Calculations on the reaction O-H* + SiH3Cl → O-SiH2Cl* + H2 on amorphous SiO₂ surface with an OH density of 4.1 nm⁻² (1.45 nm² supercell, gas pressure 10 Pa) with transition-state theory on r2SCAN+rVV10 (remark: this method missed its lab check on sticking probabilities; one patch of a glass that a learned potential made; the slab has a lower form; with estimated vibrations) yield a log10 of the attempt frequency for reaction from the adsorbed state in s⁻¹ at 250 °C of 11.6 and a log10 of the rate constant from the adsorbed state in s⁻¹ at 250 °C of 0.7.

With RPBE on r2SCAN+rVV10 geometries, we obtain for Pb adatom on a free-standing 1H-MoS₂ monolayer with a V_S2 column vacancy (top and bottom S of the same column missing) (remark: the same calculation in r2SCAN+rVV10 missed its lab check) a binding strength at the deepest site, measured from the isolated atom (positive if bound) of 2.17 eV, an energy at the penetration transition state, referenced to the free atom of 2.80 eV, a most favorable site energy, adatom on the perfect sheet as reference of -1.58 eV and a transition-state energy of through-layer migration, adatom on the pristine layer as reference of 3.40 eV.

Calculations on gaseous CH3CF2 (name: 1,1-difluoroethyl radical) with ωB97X-D3(BJ) yield an E_ZPE of 1.292 eV, an ω_min (harmonic) of 186 1/cm and a highest vibrational frequency in the harmonic approximation of 3183 1/cm.

With r2SCAN-D4//ωB97X-D3(BJ), we obtain for the gas-phase dissociative electron attachment e⁻ + Sb(OMe)2 → Sb(OMe)⁻ + OCH3 (remark: not checked against measurements) a minimum energy thermochemically required for the reaction at 0 K of 1.58 eV.

With PBEsol, we obtain for Cl occupying Sc sites at the coincidence-lattice interface of Al₃Sc(111) against Ta-terminated TaN(0001) (WC structure) (areal solute density 1/0.87 nm⁻², commensurate 1:4 surface cells, θ = 0°, ε(TaN) = -1.6%, -1.6%) (remark: the same calculation in r2SCAN missed its lab check; an idealized interface, with no sites tried inside the TaN; the conductor would break within itself first) a Rice-Wang change in cleavage work per impurity atom (negative when embrittling), impurity left on the TaN side of the cleaved interface of -2.64 eV.

With HSE06 on r2SCAN+rVV10 geometries, we obtain for Ti-substituted Pca2₁ ZrO₂, 6.25% of cation sites (polar-phase (111) in-plane lattice, ε∥ = -2%, this phase in its lowest-energy epitaxial orientation, single quasirandom Zr₃₀Ti₂O₆₄ supercell) (remark: not checked against measurements) a HOMO energy relative to the polar Pca2_1 film, anion-aligned of 0.00 eV and a ΔE_CBM vs polar Pca21 film (anion alignment) of 0.00 eV.

Calculations on the product complex of the gas-phase ligand exchange Pt(MeCp)(CH3)3 + AlH3 → PtH(CH3)3 + AlH2(MeCp) (calculated as a singlet) with ωB97X-D3(BJ) yield a r_Al–C (bond formed during the reaction) of 2.04 Å and a bond order (Mayer) of the Al–C bond formed on going from reactants to products of 0.99.

With transition-state theory on r2SCAN+rVV10, we obtain for the reaction Mo(NMe2)4 → C8H23MoN4* + H* (by C-H scission; Mo(NMe2)4 = tetrakis(dimethylamido)molybdenum) at a full inhibitor layer of acetylacetone (enol) (bound by Hacac → C5H7O2* + ½ H2; 3.3 per nm²) on clean (110) surface of molybdenum (1.54 nm² supercell, gas pressure 10 Pa) (remark: not checked against measurements; a product has no bond to the surface, and might desorb; an unconfirmed saddle; with estimated vibrations) a log10 of the reverse rate constant in s⁻¹ at 250 °C of -1.6.

With PBEsol, we obtain for the Σ3 (44-5)/(-2-27)[1-10] asymmetric tilt grain boundary in CsCl-type RuAl (remark: not checked against measurements) a grain boundary energy of 0.895 J m⁻².

With LDA, we obtain for polar orthorhombic (Pca21) HfO2 ((011) film at -2% biaxial strain, uniform polarization reversal with the polar and spacer layers swapping roles) (remark: the same calculation in r2SCAN+rVV10 missed its lab check; real films switch at far lower fields) an intrinsic switching field from the maximum slope of the energy path, forward of 17.7 MV/cm and an Ec,int from the path's maximum slope, backward direction of 17.6 MV/cm.

Calculations on Ni3P (I-4) with RPBE//rev-vdW-DF2 (remark: not checked against measurements) yield a harmonic Gibbs free energy of formation at 200 °C from solid Ni and black phosphorus of -0.432 eV per atom, a harmonic Gibbs free energy of formation at 300 °C from solid Ni and black phosphorus of -0.433 eV per atom and a harmonic Gibbs free energy of formation at 400 °C from solid Ni and black phosphorus of -0.434 eV per atom.

Calculations on an unsupported 8-cation-layer ZrO₂ (110) slab cleaved from the monoclinic P21/c phase (3 H₂O adsorbed on each surface per 39 Å² cell) with LDA on r2SCAN+rVV10 geometries (remark: not checked against measurements) yield a ΔE vs. bulk m-phase (P21/c) and free H₂O at 0 K of -187.7 meV per cation.